Computed values

Calculations on Ru₂CoNiSi₈ (space group C2/m, monoclinic) with PBE yield a mean nearest-neighbour (NN) distance of ruthenium for a coordination number of 8 of 2.486 angstrom.

With r2SCAN, we obtain for W₃MoRu₂ (space group Amm2, orthorhombic) a mean nearest-neighbour (NN) distance of ruthenium for a coordination number of 8 of 2.740 angstrom.